Simulation summary

DFT-PBE run on GaIn2As3 [I-4m2, no. 119] finished: lattice constant a = 4.271 Å, lattice constant c = 18.17 Å
r2SCAN+rVV10 run on SnGeSeTe [Pm, no. 6] finished: lattice constant a = 4.726 Å, lattice constant b = 4.105 Å, lattice constant c = 11.49 Å, density = 5.929 g/cm³, mean distance to the nearest neighbour = 2.673 Å, β of the conventional cell = 91.00 °
DFT (LDA) run on WSiGe [Cmmm, no. 65], Ga_Si, 1 out of 12 finished: lattice constant a = 4.581 Å, lattice constant b = 7.973 Å, lattice constant c = 4.577 Å, mean distance from the doped site to its 10 nearest neighbours = 2.671 Å, change in volume per atom = 0.377 %
DFT-PBE run on Ni2MnIn [Fm-3m] finished: lattice constant a = 6.062 Å; vs experiment: a = 6.069 Å (L21, 298 K)